DFT results

Q: What does harmonic transition-state theory on r2SCAN+rVV10//rev-vdW-DF2 give for dissociation of adsorbed SiCl3F into SiCl3* and F* on Si-terminated NiSi2(111) (remark: the same calculation in rev-vdW-DF2 missed its lab check on barriers; only an estimate, as no saddle converged)?
A: The log10 k_f(200 °C) in s⁻¹ is 2.7, the log10 k_f(300 °C) in s⁻¹ is 4.4, the log10 k_f(400 °C) in s⁻¹ is 5.5, the log10 of the reverse rate coefficient in s⁻¹ per surface site at 300 °C, for unit coverages of the reacting species is -3.4 and the base-10 logarithm of the reactive sticking coefficient at 300 °C is -8.5.

Q: What does harmonic transition-state theory on optB88-vdW//rev-vdW-DF2 give for the C–H activation step C5H6(a) → C5H5(a) + H(a) on iridium (111) (remark: the same calculation in rev-vdW-DF2 missed its lab check on barriers)?
A: The log10 k_f(200 °C) in s⁻¹ is 7.0, the log10 k_f(300 °C) in s⁻¹ is 8.1, the log10 k_f(400 °C) in s⁻¹ is 8.9, the log10 of the reverse rate coefficient in s⁻¹ per surface site at 300 °C, for unit coverages of the reacting species is 4.3 and the base-10 logarithm of the reactive sticking coefficient at 300 °C is 0.0.

Q: What does harmonic transition-state theory on RPBE//rev-vdW-DF2 give for the formation of CH3O* and H* from CH3OH* on the Ru(0001) slab with EtCp preadsorbed at a surface density of 1.9 nm⁻² (lateral cell area: 1.59 nm²)?
A: The log10 k_f(200 °C) in s⁻¹ is 2.0, the log10 k_f(300 °C) in s⁻¹ is 3.7, the log10 k_f(400 °C) in s⁻¹ is 4.9 and the log10 of the reverse rate coefficient in s⁻¹ per surface site at 300 °C, for unit coverages of the reacting species is 2.1.

Q: What does harmonic transition-state theory on rev-vdW-DF2 give for the breakup of surface-bound CH2CH into an adsorbed C2H2 fragment and one hydrogen adatom on the scandium/silicon-terminated (010) face of ScSi (c the shortest axis, b the longest) (remark: this method missed its lab check on barriers)?
A: The log10 k_f(200 °C) in s⁻¹ is 1.9, the log10 k_f(300 °C) in s⁻¹ is 3.6 and the log10 k_f(400 °C) in s⁻¹ is 4.9.

Task: estimate the harmonic transition-state theory on RPBE//rev-vdW-DF2 result for the step TiBr4* + H* → TiBr3* + HBr* on the Al-terminated γ-TiAl(110) surface (remark: only an estimate, as no saddle converged).
Answer: log10 k_fwd (s⁻¹ per site, unit coverages) at 200 °C -4.6, log10 k_fwd (s⁻¹ per site, unit coverages) at 300 °C -1.2 and log10 k_fwd (s⁻¹ per site, unit coverages) at 400 °C 1.1

Task: estimate the harmonic transition-state theory on rev-vdW-DF2 result for the dissociation of adsorbed Si3H8 into adsorbed SiH3SiH2SiH2 and H on Ni/Si-terminated NiSi(111) at a preadsorbed Si coverage of 2.6 nm⁻² (lateral cell area: 1.16 nm²) (remark: this method missed its lab check on clean surfaces' barriers).
Answer: log10 k_f(200 °C) in s⁻¹ 7.7, log10 k_f(300 °C) in s⁻¹ 8.4, log10 k_f(400 °C) in s⁻¹ 8.8, log10 of the reverse rate coefficient in s⁻¹ per surface site at 300 °C, for unit coverages of the reacting species 2.2 and base-10 logarithm of the reactive sticking coefficient at 300 °C -3.7

Task: estimate the harmonic transition-state theory on RPBE//rev-vdW-DF2 result for the reaction CH3CCH3* → CH3CCH2* + H* on Co/Si-terminated CoSi(100).
Answer: log10 k_f(200 °C) in s⁻¹ 11.0, log10 k_f(300 °C) in s⁻¹ 11.4, log10 k_f(400 °C) in s⁻¹ 11.7 and log10 of the reverse rate coefficient in s⁻¹ per surface site at 300 °C, for unit coverages of the reacting species 9.8

Q: What does harmonic transition-state theory on optB88-vdW//rev-vdW-DF2 give for the reaction SiH3Cl* → SiH3* + Cl* on Co/Si-terminated CoSi2(110) (remark: the same calculation in rev-vdW-DF2 missed its lab check on barriers; it probably has a faster way to split)?
A: The log10 k_f(200 °C) in s⁻¹ is 7.0, the log10 k_f(300 °C) in s⁻¹ is 8.0, the log10 k_f(400 °C) in s⁻¹ is 8.7, the log10 of the reverse rate coefficient in s⁻¹ per surface site at 300 °C, for unit coverages of the reacting species is 2.1 and the base-10 logarithm of the reactive sticking coefficient at 300 °C is -3.5.